Computed values

According to r²SCAN ΔSCF on HSE06 geometries, an Al atom (bonded to 4 O at 1.68 to 1.87 Å; 3.0 Å from the defect's centre; 1.9 Å into the amorphous Al2O3 from the interface) at an O vacancy with added S (charge +6; 0.9 Å into the amorphous InGaZnO4 from the interface) in a stack of amorphous Al2O3 on amorphous InGaZnO4 (remark: atoms' shifts narrowly missed their lab check; one small model of the interface; includes a wider rearrangement of the stack; an unsure alignment; atoms move off their sites; the frozen core made Al's shifts 12% off in test molecules) has an Al 2p core-level shift (CLS) referenced to the same atom in the defect-free cell of 1.32 eV.